At the OFR2 level, W5Ta2Mo2 in Immm, no. 71 (remark: doubtful: it includes the strain energy of another functional's geometry) shows a mixing energy relative to W5Mo4 and W5Ta4 in the I4/mmm structure of -71.67 meV per atom.
At the r2SCAN meta-GGA level, Mn2GaGe in I4mm, no. 107 shows an E_f of -0.04 eV atom⁻¹.
According to HSE06 hybrid DFT, a neutral palladium-on-titanium antisite defect (6-fold site) in Ti10PdSb5 in C2, no. 5 (periodic cell with 32 atoms) has a D(E) averaged from about 0.4 eV below to about 0.4 eV above EF of 0.590 states/eV per atom.
According to HSE06 hybrid DFT, gadolinium on the cadmium site in chalcopyrite cadmium germanium arsenide (1 out of 8) (remark: doubtful) has a M_tot per cell of 7.25 μB and a maximum local spin moment of 6.922 μB.
At the DFT (PBEsol) level, W5Mo4 (110) in I4/mmm, no. 139 (d_slab = 13.3 Å) shows a surface energy σ of 3.28 J m⁻².
At the r2SCAN meta-GGA level, a neutral native oxygen interstitial in MgCd4Zn3O8 in P3m1, no. 156 (48-site supercell, all Δμ = 0 relative to the elemental phases) shows a formation energy of 1.03 eV.
According to HSE06 hybrid DFT, PdO2F2 in P-1, no. 2 has a calculated widest DOS gap near the Fermi level EF of 2.161 eV and a calculated energy gap between occupied and unoccupied states of 2.161 eV.
According to r2SCAN meta-GGA, Ni9Al3C in P4/mmm, no. 123 has a unit-cell parameter a of 3.671 Å and a unit-cell edge length c of 10.39 Å.
According to mBEEF, EuZn2SiGe in Cmcm, no. 63 (remark: doubtful: it includes the strain energy of another functional's geometry) has an E_f of -0.35 eV atom⁻¹.
According to PET-MAD-S 1.6 (machine-learned potential), BaPt4Al4 in I4/m, no. 87 has an E_f of -1.06 eV atom⁻¹.
According to r2SCAN+rVV10, zinc on the copper site in TlCuS in P4/nmm, no. 129 (1 out of 8) has a unit-cell parameter a of 3.828 Å, a unit-cell edge length c of 8.334 Å, a doped-site bond distance d_avg, averaged over the 4 nearest neighbours of 2.360 Å and a lattice volume change on a per-atom basis of -0.527 %.
At the DFT (PBEsol) level, TiCuAl5 in Cm shows a volume of 15.5 Å³/atom.
At the rev-vdW-DF2 level, antimony on the selenium site (site 1 of 3) in a sheet of ordered HfS0.5Se1.5 (1 out of 18) shows a work function of 5.84 eV.
At the PBEsol+U level, a neutral O vacancy (site 1 of 6) in Mg2CuTeO6 in P1 (30-atom cell) shows a M_tot per cell of 3 μB and a maximum local spin moment of 0.707 μB.
According to PET-OMAD-S (machine-learned potential), LiAg2PSe4 in I-42m, no. 121 has a compression modulus of 42 GPa.
At the rMS-RPBEl level, NbRu3 (0001) in P6_3/mmc, no. 194 (d_slab = 6.5 Å) (remark: doubtful: it includes the strain energy of another functional's geometry) shows a surface energy σ of 2.41 J m⁻².
At the OFR2 level, a neutral vacant niobium site in Nb3W in R-3m, no. 166 (periodic cell with 32 atoms) shows a D(E) averaged from about 0.4 eV below to about 0.4 eV above EF of 1.078 states/eV per atom.
At the rev-vdW-DF2 level, NbSnTe3Se in Pm, no. 6 shows a D(E) averaged from about 0.4 eV below to about 0.4 eV above EF of 0.454 states/eV per atom.
At the r2SCAN meta-GGA level, Li3CeSb2 (10-10) in P-3m1, no. 164 (d_slab = 7.9 Å) shows an electron affinity (EA) of 3.21 eV.
At the EAM (force field) level, Zr3TaW8 in P3m1 shows a compression modulus of 223 GPa.
According to r2SCAN meta-GGA, UPS (100) in P4/nmm, no. 129 (d_slab = 5.6 Å) has a magnetic moment of 0.78 μB/atom.
According to HSE06 hybrid DFT, Ba2PtCu (11-20) in R3m, no. 160 (d_slab = 8.9 Å) has a D(E) averaged from about 0.2 eV below to about 0.2 eV above EF of 0.711 states/eV per atom.
According to WC, Au2Cu (010) in Pnma, no. 62 (d_slab = 8.0 Å) has a work function of 4.76 eV.
At the DFT (PBEsol) level, a neutral vacant hydrogen site (site 2 of 2) in H2CuSeO5 in P-1, no. 2 (periodic cell with 36 atoms) shows an average outward displacement of the defect's nearest neighbors of 0.523 Å and a greatest distance moved by any host atom of 0.849 Å.
At the r2SCAN meta-GGA level, a neutral vacant nitrogen site in Hf6Al2N in Fm-3m, no. 225 (periodic cell with 36 atoms) shows a D(E) averaged from about 0.4 eV below to about 0.4 eV above EF of 0.712 states/eV per atom.
According to WC, a film, in (11-20) orientation, of Fe3CoNi (t ≈ 7 Å, outermost Fe atoms replaced with Ru) (remark: doubtful) has a work function of 4.30 eV.
At the PET-OMat-S (machine-learned potential) level, Pd2Al in Pnma, no. 62 shows a volume of 14.7 Å³/atom.
At the r2SCAN meta-GGA level, Zr2Co2Al in P4/mbm shows a unit-cell parameter a of 6.925 Å, a unit-cell edge length c of 3.316 Å, a ρ of 6.835 g cm⁻³, a ⟨dNN⟩ of 2.576 Å and a shortest interatomic contact of 2.530 Å.
According to r2SCAN meta-GGA, a neutral vacant phosphorus site in FePSe in P2_1/c, no. 14 (periodic cell with 48 atoms) has a M_tot per cell of 5 μB and a maximum local spin moment of 2.181 μB.
According to DFT (PBEsol), Sb substituting for Te in Rb2Cu2TiTe4 in C222 (1 in 16) (remark: doubtful: the moment doesn't fit the electron count, so bands are partly filled on this k-mesh) has a M_tot per cell of 0.771 μB and a maximum local spin moment of 0.129 μB.
According to optPBE-vdW, NbSn2S6 in C2/m, no. 12 has a D(E) averaged from about 0.4 eV below to about 0.4 eV above EF of 0.295 states/eV per atom.
According to PBEsol+DMFT, nitrogen on the oxygen site (next to 2 Ge) in melilite-type Ba2CuGe2O7 (1 out of 28) (remark: doubtful: the run may have ended in a false, metastable or unconverged electronic or spin state) has a maximum dynamically screened moment of a d shell in the paramagnetic state of 0.951 μB and a highest instantaneous on-site magnetic moment of the d electrons of 0.983 μB.